First-principles data

Q: What does LAK on r2SCAN geometries give for an In atom (bonded to 5 O; to 6 O without the defect; 2.60 Å from the defect) at an O vacancy (charge 0; the missing O was bonded to 3 In and 1 Ga; nearest metals Ga at 1.6 Å, In at 1.8 Å, In at 2.6 Å, In at 2.7 Å and Ga at 3.2 Å) in amorphous phase of In-Ga-Zn-O with 1:4:1 cation stoichiometry (remark: such values missed their lab check, which had only other elements; a learned potential made the glass)?
A: The quadrupole coupling C_Q of ¹¹⁵In is 201 MHz.

Task: estimate the HSE result for the vacancy–O complex (V(Si)–O(C)) in 3C-SiC in F-43m, cubic (lowest-energy configuration for each charge state) (remark: the spin is unsure; not checked against measurements).
Answer: change in formation energy at a hydrostatic volume change of -1.5% (charge 0) -32 meV, change in formation energy at a hydrostatic volume change of +1.5% (charge 0) 17 meV, change in formation energy at -2% biaxial strain in the (001) plane in the most favourable orientation (charge 0) -117 meV, change in formation energy at +2% biaxial strain in the (001) plane in the most favourable orientation (charge 0) -23 meV, change in formation energy at -1% strain under uniaxial stress along [110] in the most favourable orientation (charge 0) -56 meV and change in formation energy at +1% strain under uniaxial stress along [110] in the most favourable orientation (charge 0) -29 meV

Q: What does TASK give for C substituting for O, with H added, near the a-Al₂O₃/a-InGaZn₄O₇ interface (d_int = 0.3 Å (in a-Al₂O₃, from interface #1)) (remark: one site in one model; a metastable level in HSE06; the same calculation in HSE06 missed its lab check)?
A: The transition level above valence band of amorphous InGaZn4O7 (+2/+1) is 0.49 eV, the transition level above valence band of amorphous InGaZn4O7 (+1/0) is 2.01 eV and the transition level above valence band of amorphous InGaZn4O7 (0/-1) is 1.16 eV.

Q: What does LDA on PBEsol geometries give for randomly placed interstitial N atoms in CoSi in P213 (6.2 per 100 lattice sites, begun with parallel moments)?
A: The density of states at the Fermi level is 0.33 states/(eV atom).

Q: What does HSE give for the Mo–Ga complex (Mo(In)–Ga(In)) in cubic In₂O₃ (charge +1, spin 1, on the In site with 6 O at a mean 2.18 Å and the In site with 6 O at a mean 2.19 Å, about C1 symmetry, nucleus: In with 6 O at 2.12 to 2.25 Å, 3.32 Å from the atom with the most spin) (remark: the isotropic part lacks core polarization)?
A: The isotropic ¹¹⁵In hyperfine coupling a is 112 MHz and the axial ¹¹⁵In hyperfine coupling b (A∥ = a + 2b) is 1.89 MHz.

Q: What does r2SCAN on r2SCAN+rVV10 geometries give for intact adsorbed W(CO)6 on bare AlN (10-10) substrate (adsorption density 1.08 nm⁻²) (remark: at best metastable, as a reacted form is lower; a bond of the surface opens)?
A: The shift of the vacuum level by the adsorbate (relative to the adsorbate-free surface) is 1.20 eV.

Q: What does DD-PBE0 on HSE06 geometries give for a Ta substitutional on Al (Ta(Al)) in corundum (Al₂O₃) (charge -3, spin 1/2, about C1 symmetry, nucleus: O with 3 Al at 1.75 to 1.89 Å and 1 Ta at 2.10 Å, 2.1 Å from the atom with the most spin) (remark: this charge is never the stable one)?
A: The isotropic ¹⁷O hyperfine coupling a is -1.33 MHz, the axial ¹⁷O hyperfine coupling b (A∥ = a + 2b) is -7.51 MHz, the quadrupole coupling eQVzz/h of ¹⁷O is 2.60 MHz and the net spin on the atom (in its Voronoi cell) is 0.064 electrons.

Q: What does HSE give for the vacancy–Sc complex (V(Ga)–Sc(Ga)) in hexagonal GaN (lowest-energy configuration for each charge state) (remark: not checked against measurements)?
A: The relaxation volume (charge -1, Fermi level at the valence band top) is 8.4 Å³, the relaxation volume (charge -1, Fermi level at the conduction band bottom) is 2.3 Å³, the slope of the formation energy with tensile biaxial strain in the (001) plane (charge -1, Fermi level at the valence band top) is -199 meV/%, the slope of the formation energy with tensile strain under uniaxial stress along [100] (charge -1, Fermi level at the valence band top, minimum over orientations) is -69 meV/% and the slope of the formation energy with tensile strain under uniaxial stress along [100] (charge -1, Fermi level at the valence band top, maximum over orientations) is -66 meV/%.

Task: estimate the optB88-vdW//rev-vdW-DF2 result for P atoms adsorbed on the η2-phase CuAl (001) surface, Al/Cu-terminated, in the b < c < a cell setting (surface cell area 1.23 nm²) (remark: not checked against measurements; the surface itself rearranges; may be far too high, as forms that rebuild the surface were set aside).
Answer: mean formation energy per adsorbate (10.6 per nm², against PH3(g) and H2(g)) -0.58 eV and mean formation energy per adsorbate (13.0 per nm², against PH3(g) and H2(g)) -0.45 eV

Q: What does r2SCAN with a full core hole give for the mean spectrum of 8 random O atoms in amorphous In-Ga-Zn oxide (In:Ga:Zn = 1:2:1) (defect-free, quenched sample 6, 1 eV broadening, energy scale calibrated to ZnO's measured peak) (remark: not checked against measurements; a learned potential made the glass)?
A: The peak cross-section of the O K-edge absorption (the only peak) is 1.00 Mb.

Q: What does r2SCAN+rVV10 give for a surface O atom (bonded to H and Hf, and to Hf of the adsorbate; accepting an H bond from O, donating an H bond to O; 2.3 Å below the adsorbate-free surface's top heavy atom) beside the adsorbed product of the step O-H* + O-Hf(C5H5)(NMe2)2* → (O)2Hf(C5H5)(NMe2)* + HNMe2 (earlier: HfCp(NMe2)3 binds at O-H and loses NMe2 as HNMe2) on amorphous HfO2 with 6.7 OH per nm² (coverage 0.84 per nm²) (remark: one small patch, and a learned potential made the glass; the product may have lower forms)?
A: The bond length O-H is 0.97 Å, the bond length O-Hf is 2.33 Å, the bond length O-Hf (to the adsorbate) is 2.15 Å, the hydrogen-bond length from H to its acceptor (accepted from O) is 1.78 Å and the hydrogen-bond length from H to its acceptor (donated to O) is 2.22 Å.

Q: What does RPBE give for interstitial C at the Σ5 (310)[001] symmetric tilt grain boundary in bcc Mo (0.31 nm² of GB area per C atom, stretched perpendicular to the GB plane at 0 K, in-plane lattice parameters fixed, bicrystal of 52 sites, 5.2 Å minimum width, GBs 13 Å apart, strain measured from the undoped bicrystal length, tension taken as positive)?
A: The normal stress (at 0% strain) is -3.2 GPa, the normal stress (at 3% strain) is 8.3 GPa, the normal stress (at 6% strain) is 17.6 GPa, the normal stress (at 9% strain) is 24.5 GPa, the normal stress (at 12% strain) is 29.1 GPa and the normal stress (at 12.75% strain) is 25.6 GPa.

Task: estimate the HSE result for an Ir substitutional on Cd (Ir(Cd)) in wurtzite CdSe in P6₃mc, hexagonal.
Answer: lowest stable charge 0.00 e

Q: What does r²SCAN give for a free-standing 0.8 nm diameter [110] nanowire of Pt₂Si in I4/mmm, tetragonal (18 atoms per unit cell, composition Pt₁₂Si₆)?
A: The density of states at the Fermi level (broadened, with the Fermi level inside its gap) is 0.299 states/(eV atom).

Task: estimate the rev-vdW-DF2//r2SCAN+rVV10 result for the reaction Zr-O-H* + SiMe3(NMe2) → Zr-O-SiMe3* + HNMe2 (next cycle's ligand exchange; following O-H* + ZrCl4 → O-ZrCl3* + HCl and then O-ZrCl3* + H2O → O-ZrCl2(OH)* + HCl and then O-ZrCl2(OH)* + H2O → O-ZrCl(OH)2* + HCl and then O-ZrCl(OH)2* + H2O → O-Zr(OH)3* + HCl; the grafted Zr is bonded to one O and one OH of the surface) on (101) face of α-cristobalite (SiO₂) bearing 4.9 single silanols (≡Si–OH) per square nanometre (1.63 nm² supercell) (remark: r2SCAN+rVV10 missed its lab check on barriers; the barrier may be largely the molecule's release from another site).
Answer: activation barrier (from the adsorbed state) 0.44 eV, transition-state energy (relative to the separated reactants) -0.41 eV, reverse barrier (from the adsorbed products) 0.85 eV and overall barrier (largest rise from any state to a later one, desorption included) 0.44 eV

Q: What does DFT-LDA give for rs-MgO (16-f.u. supercell, 4 Mg replaced with Ba) (SG P1, 1 SQS cell, unstressed, pc axes a ≤ b ≤ c) (remark: the same calculation in r2SCAN+rVV10 missed its lab check; the rock-salt cell is probably only metastable; the rock-salt cell is partly reconstructed)?
A: The soft-mode frequency along b is 88 cm-1, the soft-mode frequency along c is 136 cm-1, the soft-mode share of the ionic permittivity along a is 0.10 and the soft-mode share of the ionic permittivity along b is 0.09.

Q: What does optB88-vdW//rev-vdW-DF2 give for the reaction Al(C₂H₅)₃Cl* + RuCl(CO)₃* → Al(C₂H₅)₂Cl* + Ru(C₂H₅)Cl(CO)₃* on the Al/Ru-terminated RuAl(110) surface (remark: the same calculation in rev-vdW-DF2 missed its lab check; a bond is so stretched that an adsorbate may be little more than its pieces; a lower path, on which other bonds change too, may exist; the barrier may be far too high, as the path may not begin at the reactant's lowest pose; only an estimate, as no saddle converged)?
A: The activation barrier from the separately adsorbed reactants is 1.92 eV.

Q: What does r2SCAN on r2SCAN+rVV10 geometries give for an F atom (in F3S, which has no bond to the surface; bonded to S; F-S 1.53 Å) of reacted SF6 (split into F3S (with no bond to the surface) and 3 × F (on Ga)) on bare GaAs(110) (coverage 0.74 per nm²) (remark: other products may be lower; less sure, as electrons probably drifted into a level that the hole pulls down; a charge-transfer final state, so the main line may lie higher)?
A: The Bader charge of F (with the core hole, counting its charge) is 0.03 e and the adsorbate's gain of Bader electrons with the core hole (which overstates the charge transfer) is 0.56.

Task: estimate the DD-PBE0 on HSE06 geometries result for the Zn–Ta complex (Zn(Sn)–Ta(Sn)) in cassiterite (SnO₂) (charge +1, spin 1, about C1 symmetry, nucleus: Sn with 6 O at 2.03 to 2.07 Å, 4.7 Å from the atom with the most spin).
Answer: net spin on the atom (in its Voronoi cell) -0.001 electrons

Task: estimate the LC-ωPBE-D3(BJ)/SMD//B3LYP-D4 result for aqueous H₂O₂ oxidation of Si–H in Si(SiH₃)₂(OH)-H with HF present, a cluster model of Si (multi-step oxidation pathway, 3 extra explicit waters, 1 mol L⁻¹ pre-associated etchant) (remark: this method missed its lab check; in ωB97M-V/SMD it lies below a neighboring minimum, so is no barrier from that side).
Answer: Gibbs energy of the first transition state relative to the separated reactants (Si-O forms and H transfer, 25 °C) 65.5 kJ/mol

Task: estimate the scalar-relativistic ωB97M-V result for an isolated pair of neutral Ta and Hg atoms (lowest electronic state found, relative to the separate atoms) (remark: not checked against measurements; lacks spin-orbit coupling, which matters here).
Answer: interaction energy (1.2 Å apart) 130.2 eV, interaction energy (1.3 Å apart) 85.05 eV, interaction energy (1.4 Å apart) 56.36 eV, interaction energy (1.5 Å apart) 37.76 eV, interaction energy (1.6 Å apart) 25.52 eV and interaction energy (1.8 Å apart) 11.79 eV

Q: What does r²SCAN give for an In atom (bonded to 6 O; 3.22 Å from the defect) at an O vacancy holding two H (charge +2; as one H on metal and a hydroxyl; the missing O was bonded to 2 In and 2 Ga; nearest metals Ga at 1.9 Å, In at 2.2 Å, In at 2.3 Å, Ga at 3.3 Å and Ga at 3.5 Å) in a-In-Ga-O (cation ratio In:Ga = 2:1) (remark: such values missed their lab check, which had only other elements; a learned potential made the glass)?
A: The quadrupole coupling C_Q of ¹¹⁵In is 318 MHz and the field-gradient asymmetry η is 0.42.

Q: What does GGA-PBEsol give for the band of the antisymmetric deformation of CH3 bonded to Si (2 modes per cell) at the reacting site after the step SiH3CH3(g) → SiH3* + CH3* (at two bonded surface atoms (bare Si and bare Si)) on otherwise H-passivated (110) surface of Si (cell area 1.3 nm²) (remark: not checked against measurements; the product may have lower forms)?
A: The infrared intensity (per cell, field normal to the surface) is 1.5 km/mol.

Task: estimate the PBE0-D3(BJ)/SMD//B3LYP-D4 result for the aqueous reaction NH2OH + GeH4 → GeH3(ONH2) + H2 (undissociated molecules at 1 mol/L in pure water, no explicit solvent) (remark: checked against only a few measurements).
Answer: Gibbs energy of reaction at 25 °C 15.7 kJ/mol

Task: estimate the r2SCAN+rVV10 result for the added Ga atom (originally bonded to 6 F) carrying 2 OCH3 (the surface has 2 F fewer) on GaF₃(01-12) with one added GaF₃ unit (2.01 nm² surface cell).
Answer: Bader charge of the Ga atom 2.12 e, total Bader charge of the ligands -1.17 e, outward displacement of the Ga atom -0.01 Å, length of the Ga atom's shortest bond to the surface 1.96 Å and number of the Ga atom's remaining bonds to the surface 3

Task: estimate the HSE result for the H–Sc complex (Hᵢ–Sc(Hf)) in ordered Hf₀.₅Zr₀.₅O₂ in Pc, monoclinic (polar orthorhombic phase, Hf and Zr in alternate (001) planes, charge -1, spin 1/2, about C1 symmetry, nucleus: O with 1 H at 1.00 Å, 1 Sc at 2.16 Å, 1 Zr at 2.24 Å and 1 Hf at 2.28 Å, 3.42 Å from the atom with the most spin) (remark: this charge is never the stable one).
Answer: principal ¹⁷O hyperfine value (smallest in size) -65.4 MHz, principal ¹⁷O hyperfine value (middle in size) -65.8 MHz, principal ¹⁷O hyperfine value (largest in size) -95.4 MHz and core-polarization part of the isotropic ¹⁷O hyperfine coupling 6.96 MHz

Q: What does ωB97M-V/C-PCM//B3LYP-D4 with no outer waters give for [Mn(NO₃)(H₂O)₅]⁺(aq) + NO₃⁻(aq) ⇌ [Mn(NO₃)₂(H₂O)₄](aq) + H₂O (ligand, in any protonation state: nitrate) (remark: the same calculation in ωB97M-V/SMD missed its lab check)?
A: The log10 of the binding constant at 25 °C is 2.7.

Q: What does r2SCAN ΔSCF on r2SCAN+rVV10 geometries give for a Ga atom (bonded to 2 C, and to N of the surface) of intact adsorbed GaEt3 on β-Si₃N₄ (0001) surface without adsorbates (adsorption density 0.67 nm⁻²) (remark: not checked against measurements; the surface is metastable, as it has a lower form; partly dissociated, with a bond stretched by over 18%; at best metastable, as a reacted form is lower)?
A: The core-level Ga 2p3/2 binding-energy shift (relative to Ga bonded to 3 C in gaseous GaEt3) is 0.55 eV, the initial-state part of the Ga 2p3/2 shift (relative to Ga bonded to 3 C in gaseous GaEt3) is 1.78 eV and the final-state (screening) part of the Ga 2p3/2 shift (relative to Ga bonded to 3 C in gaseous GaEt3) is -1.23 eV.

Q: What does RPBE//rev-vdW-DF2 give for the reaction Sc(N(CH3)2)3* → Sc(CH3NCH2)(N(CH3)2)2* + H* on Al/Sc-terminated Al3Sc(111) precovered with 10.3 Sc per nm² (surface cell area 2.03 nm²) (remark: the program warned about an electronic state)?
A: The activation barrier from the adsorbed reactant is 0.74 eV, the energy of the transition state relative to the gas-phase reactant is -2.37 eV and the energy of the transition state less that on the clean surface, both relative to the gas is -2.53 eV.

Task: estimate the r2SCAN + transition-state theory result for a-In-Ga-Zn-O (In:Ga:Zn = 1:1:2) containing an H_i defect (sample #1, 162 atoms) (remark: a learned potential made the glass; not checked against measurements).
Answer: ratio of the proton's diffusivity to the deuteron's (at 100 °C) 2.4

Task: estimate the HSE result for a Ga atom (bonded to 4 As at 2.44 to 2.49 Å; 2.5 Å from the defect's centre; 6.3 Å into the Al0.25Ga0.75As from the interface) at interstitial H (charge -1; 4.8 Å into the Al0.25Ga0.75As from the interface) in a stack of pseudomorphic Al0.25Ga0.75As on GaAs(001) (remark: one small model of the interface; the alloy is an ordered stand-in).
Answer: intrinsic-atomic-orbital (IAO) charge of Ga (ground state) 0.11 e

Q: What does PBEsol ΔSCF on r2SCAN geometries give for an N atom (bonded to 6 Ti at 2.05 to 2.11 Å; 3.0 Å from the defect's centre; 1.1 Å into the electrode from the electrode's outer plane that the polarization points towards) at F on N's site (1.0 Å into the electrode from the electrode's outer plane that the polarization points towards) in a stack of TiN(111)/Hf₀.₅Zr₀.₅O₂ (orthorhombic)/TiN(111) + 5.6 O/nm² (remark: atoms' shifts narrowly missed their lab check; one small model of the interface; the oxide has a head-to-head domain wall)?
A: The core-level N 1s binding energy (from the Fermi level, calibrated to one measured line) is 398.03 eV, the core-level N 1s binding-energy shift (relative to the mean line inside the electrode without the defect) is 0.80 eV, the initial-state part of the N 1s shift (relative to the mean line inside the electrode without the defect) is 0.61 eV and the final-state (screening) part of the N 1s shift (relative to the mean line inside the electrode without the defect) is 0.19 eV.